According to DFT (r2SCAN), monoclinic Ba2Mn5Ge4 [C2/m] has a magnetic moment of 0.32 μB/atom.